## hexagonal Ni₃Hf₄ (space group P6/mmm)
DFT-PBEsol results
remark: without LO-TO splitting
highest zone-center phonon frequency: 271 cm⁻¹

## monoclinic Hg₂Sr₃P₄ (space group C2/m)
DFT-PBEsol results
remark: without LO-TO splitting
highest zone-center phonon frequency: 407 cm⁻¹

## tetragonal ZnLa₂Si (space group P4/mmm)
DFT-PBEsol results
remark: without LO-TO splitting
highest zone-center phonon frequency: 211 cm⁻¹

## tetragonal NiPdCoFe₃ (space group P4mm)
EAM (force field) results
remark: doubtful: it relaxed to a cell whose proportions differ from the given one's by over 8%; without LO-TO splitting
highest zone-center phonon frequency: 274 cm⁻¹